First-principles data

Re substituting for Mo at the Σ3 (111)[1-10] symmetric tilt grain boundary in bcc Mo (one Re atom per 0.17 nm² of boundary, pulled along its normal at 0 K with the lateral lattice held, 30-site bicrystal 4.5 Å across at its narrowest with boundaries 14 Å apart) was studied in r2SCAN, where its mean lateral stress (at the highest normal stress, tension positive) equals 25.9 GPa and its shear stress on the boundary plane (at the highest normal stress) equals 0.0 GPa.